DFT results

zeta′-Ag₂Ga was studied in r²SCAN (remark: doubtful: the k-mesh, or the interpolation on it, may be too coarse), where its a-axis length equals 7.713 Å and its unit-cell parameter c equals 2.928 Å.
Within r²SCAN, the zirconium tantalum germanide Zr₃Ta₂Ge₃ (space group P6₃/mcm, #193) is found to have an a-axis length of 7.923 Å and a unit-cell parameter c of 5.438 Å.
Within r²SCAN+rVV10, Ag substituting for Sb (site 3 of 3) in hexagonal Sb2Te (space group P-3m1) (16.7% Ag) is found to have an a-axis length of 4.228 Å, a unit-cell parameter c of 16.88 Å, an average distance from the impurity site to the 3 nearest atoms of 2.784 Å and a relative change in mean atomic volume of -8.752 %.
Within HSE, BaCa4Te5 (space group C2/m) is found to have an a-axis length of 15.28 Å, a unit-cell parameter b of 4.607 Å, a unit-cell parameter c of 11.31 Å, a calculated density of 4.483 g/cm3, a mean NN distance of 3.196 Å and a conventional-cell β of 119.5 deg.
the zirconium lead oxide Zr₅Pb₃O (space group P6₃/mcm, #193) was studied in GGA-PBEsol, where its a-axis length equals 8.483 Å and its unit-cell parameter c equals 5.773 Å.
Within r²SCAN, a Mg substitutional on In (Mg_In) (next to 3 P and 1 Sb) in In₃Al₃P₅Sb (space group Pm, #6) (1/6 substitution) is found to have an a-axis length of 5.831 Å, a unit-cell parameter b of 3.989 Å, a unit-cell parameter c of 12.37 Å, an average distance from the impurity site to the 4 nearest atoms of 2.569 Å and a relative change in mean atomic volume of -0.890 %.
Within r²SCAN, a Ti substitutional on Hf (Ti_Hf) in intermetallic HfMoGa₆ (space group P4/mmm, #123) (1/4 substitution) is found to have an a-axis length of 3.787 Å, a unit-cell parameter c of 8.708 Å, an average distance from the impurity site to the 12 nearest atoms of 2.806 Å and a relative change in mean atomic volume of -1.035 %.
Within r²SCAN, the magnesium iridium silicide Mg₂Ir₂Si (space group P4/mbm, #127) is found to have an a-axis length of 6.103 Å, a unit-cell parameter c of 4.357 Å, a calculated density of 9.437 g/cm3, a mean NN distance of 2.480 Å and a shortest interatomic distance of 2.327 Å.